NbSi2 (P6222, hexagonal), Cu_Si, Δμi ≤ 0 and vacancy E_f ≥ 0 as the only bounds on the rich limits, no limits from other compounds; RPBE on r2SCAN geometries (remark: not checked against measurements); solution energy (Nb-rich, Cu from bulk Cu): 0.29 eV; solution energy (Si-rich, Cu from bulk Cu): 1.08 eV
an extra Fe atom in organosilicate glass (SiCOH) with one methyl group to each Si, charge 0, mean over cells' lowest sites; DD-PBE0 on r2SCAN geometries (remark: not checked against measurements; the glass is a bond-switching model); solution energy (against a free Fe atom): -0.67 eV